First-principles data

wurtzite GaN in P63mc, Fe on Ga's site next to a vacancy of Ga, charge -2, spin 3, about C1 symmetry, nucleus: Ga with 4 N at 1.86 to 1.98 Å, 3.13 Å from the atom with the most spin, mean of 2 alike by r2SCAN on HSE06 geometries → CQ(⁶⁹Ga) -23.2 MHz, Voronoi spin population of the atom 0.024 electrons
β-Ga₂O₃ in C2/m, No. 12, Hᵢ–Mg(Ga) center, charge +1, spin 1/2, on the Ga site with 6 O at a mean 2.00 Å, about C1 symmetry, nucleus: Ga with 4 O at 1.80 to 1.92 Å, 1.92 Å from the atom with the most spin by HSE → CQ(⁶⁹Ga) 32.8 MHz, asymmetry of the EFG tensor 0.25, Voronoi spin population of the atom -0.005 electrons, spin-up minus spin-down s occupation in the atom's PAW sphere -0.005 electrons, local p-channel spin population (PAW-sphere projection) -0.010 electrons, d-orbital spin population in the atom's PAW sphere 0.005 electrons